First-principles data

crystal	space group	case	method	remark	surface formation energy [J/m²]
corundum-type indium sesquioxide	#167	(0001) facet, t_film = 9.7 Å	WC	doubtful: it includes the strain energy of another functional's geometry	1.2
rutile-type iridium dioxide	-	(1 0 0) facet, t_film = 4.5 Å	PBE	-	1.8